DFT results

Zn5In2Te8 (space group C2), temperature: 900, bands: hse06, carriers: electrons, doping: 19 / r2SCAN's bands fitted to HSE06's (with spin-orbit coupling) / input bandgap (HSE06+SOC): 1.52 eV
scheelite strontium tungsten oxide / HSE06, of the electrons alone, at long wavelengths / linear birefringence: 0.006 / RI: 1.785 [experiment: refractive index = 1.8719 (at 589 nm, along c)]
1T-platinum disulphide / r2SCAN+rVV10 / net magnetic moment μ: 0.00 μB/atom
Tm6RuO12 (space group R-3) / Meep, on r2SCAN / polarization extinction ratio (PER) of the wire grid at 193 nm: 14.0 dB / transmission of the wire grid at 193 nm: 46 %
YCoGa3Ge (space group I4mm), (001) surface, no spin / r2SCAN / surface energy per unit area: 0.81 J/m^2
pseudocubic P4Si3 (space group P-43m) / Boltzmann equation in r2SCAN / ratio of coherence conductivity κc to total lattice thermal conductivity κL at 300 K (BTE with the r2SCAN functional): 0.47 % / ratio of κL in the most conductive direction to that in the least conductive at 300 K (Boltzmann transport, r²SCAN): 1.00 / lowest principal lattice thermal conductivity at 300 K from the phonon Boltzmann equation with r2SCAN force constants: 38.95 W m-1 K-1 / r2SCAN Boltzmann-equation mean phonon linewidth relative to frequency at 300 K: 0.35 % / directionally averaged lattice contribution to the thermal conductivity at 300 K (DFT, r2SCAN): 39.0 W m-1 K-1
CdGa2S4 (cadmium gallium sulfide) (space group I-4) / the Bethe-Salpeter equation for an X-ray absorption spectrum (on r2SCAN's bands) / BSE-calculated cross-section σ at the first peak of the sulfur K-edge NEXAFS spectrum: 0.34 Mb
AlAsSeZn (space group Pmn21), temperature: 900, bands: hse06, carriers: holes, doping: 19 / r2SCAN's bands fitted to HSE06's (with spin-orbit coupling) / input bandgap (HSE06+SOC): 2.38 eV
B2GaO6Sc (space group R-3) / strained cells' levels (r2SCAN, without spin-orbit coupling) / deformation potential constant E1 for electrons: 4.5 eV
Mg3MoO6 (space group R-3) / HSE06 / cell volume per atom: 10.8 Å³/atom
Na5O5Sb (space group C2/m) / r2SCAN / formation energy per atom: -1.70 eV atom⁻¹
Ge2Sb2Zr5 (space group Cmce) / r2SCAN+rVV10 / upshift of the highest-wavenumber Raman line at 1% compressive linear strain: 13.4 cm⁻¹
N6Sc5Ti (space group C2/m) / r2SCAN / r2SCAN-calculated λ × mean-squared phonon energy: 667 meV² / r2SCAN logarithmically averaged phonon energy ħω_log: 45.4 meV
Ag6In2Mg (space group P42/mnm) / r2SCAN / cell volume per atom: 18.4 Å³/atom
BiLa3O6 (space group P21/c) / r2SCAN / calculated density: 5.71 g/cc / signed distance to the hull of all other phases (positive above): 127 meV per atom / atomisation energy per atom: 6.10 eV atom⁻¹
As2MnO6 (space group P-31m) / Boltzmann equation in the hybrid HSE06 / fractional contribution of the wave-like channel to κph at T = 300 K (BTE, HSE06 force constants): 2.19 % / mean phonon Γ/ω (HSE06, 300 K): 1.0 %
ThRhSb (space group F-43m) / r2SCAN / lattice thermal conductivity κa at 300 K from r2SCAN BTE calculations: 3.80 W m-1 K-1 / lattice thermal cond. κ_latt ∥ b (T = 300 K, r2SCAN, Boltzmann eq.): 3.80 W m-1 K-1 / lattice contribution to the c-axis thermal conductivity at 300 K from Boltzmann transport theory at the r2SCAN level: 3.80 W m-1 K-1 / MFP below which phonons contribute 50% of κ_lat at 300 K (r²SCAN, BTE): 17.8 nm / directionally averaged lattice thermal conductivity κl at 300 K for a monoisotopic composition (Peierls–Boltzmann equation, r2SCAN): 3.80 W m-1 K-1 / relative weight of four-phonon processes in the scattering of heat-conducting phonons at 300 K (r2SCAN Boltzmann transport): 13.5 %
GeMgNi (space group Pnma) / r2SCAN / calculated density: 5.76 g/cc / signed distance to the hull of all other phases (positive above): -9 meV per atom / atomisation energy per atom: 3.78 eV atom⁻¹ / DOS at the Fermi level: 0.39 per eV per atom
NpO6Sr3 (space group R-3) / r2SCAN / calculated density: 5.71 g/cc / signed distance to the hull of all other phases (positive above): -36 meV per atom / atomisation energy per atom: 5.94 eV atom⁻¹
K2O11Ta4 (space group R-3c) / r2SCANh / static dielectric constant κ: 43.8
Sr2AlSbO6 (space group I4/m) / r2SCAN+rVV10 / calculated density: 5.99 g/cc / signed distance to the hull of all other phases (positive above): -53 meV per atom / atomisation energy per atom: 5.62 eV atom⁻¹
As2CsFe2 (space group I4/mmm) / r2SCAN+DMFT at 600 K with no U on the anions and a fixed double counting, paramagnetic, from the conductivity under 0.5 eV (remark: as a metal, which may be false) / DMFT plasma frequency from the optical conductivity below 0.5 eV: 2.22 eV
CeGe2Ir2 (space group P4/nmm) / r2SCAN / bulk elastic modulus: 159 GPa
Mg4O9Ta2 (space group P21/c) / HSE06 / calculated minimum vertical gap between the valence and conduction bands: 5.72 eV / bandgap calculated with spin–orbit coupling (SOC): 5.69 eV / calculated density: 6.35 g/cc / signed distance to the hull of all other phases (positive above): 75 meV per atom
Bi2Te2Se (space group R-3m) / HSE06+D3 / calculated minimum vertical gap between the valence and conduction bands: 0.39 eV / bandgap calculated with spin–orbit coupling (SOC): 0.35 eV / calculated density: 8.18 g/cc / signed distance to the hull of all other phases (positive above): -12 meV per atom [experiment: band gap = 0.3 eV, band gap = 0.3 eV (n-type), density = 8.08 g/cm³ (kawazulite, calculated from X-ray cell)]
C3Hf8N2 (space group C2/m) / r2SCAN / formation energy per atom: -1.15 eV atom⁻¹
GeSc2Te4 (space group C2/m), temperature: 300, bands: hse06, carriers: holes, doping: 19 / derived from AMSET without the carriers' screening of phonons (r2SCAN's bands fitted to HSE06's, with spin-orbit coupling), and from the phonons' Boltzmann equation (r2SCAN+rVV10) / figure of merit zT at 300 K and optimal hole doping, with κl from first principles: 0.2239
Ni2O9V4 (space group Cc), temperature: 300 / HSE06 (remark: without scattering by spins) / κL along the highest-κL direction (BTE, HSE06, 300 K): 9.67 W m-1 K-1 / Tr(κL)/3 of the isotope-pure crystal at 300 K from the phonon Boltzmann equation with HSE06: 8.57 W m-1 K-1 / aa component of the lattice thermal conductivity tensor at 300 K (phonon Boltzmann equation, DFT-HSE06): 9.49 W m-1 K-1 / κL along b at 300 K (BTE, HSE06): 8.74 W m-1 K-1 / BTE-predicted c-direction phonon thermal conductivity κph at 300 K in HSE06: 7.28 W m-1 K-1
Hg2Te3Zn (space group Cc) / G0W0@r2SCAN / offset of the lowest direct bandgap above the fundamental bandgap in one-shot GW before excitonic corrections: 0.00 eV
Sr2Rh4PtB4 (space group Fmmm), (133) surface / r2SCAN / surface energy per unit area: 1.62 J/m^2
HgSe3Zn2 (space group Cc) / derived from AMSET without the carriers' screening of phonons (r2SCAN's bands fitted to HSE06's, with spin-orbit coupling), and from the phonons' Boltzmann equation (r2SCAN+rVV10) / figure of merit zT at 300 K and optimal hole doping, with κl from first principles: 0.10
BiCu4P10 (space group R3m) / r2SCAN / shear modulus: 52 GPa / Young's modulus: 131 GPa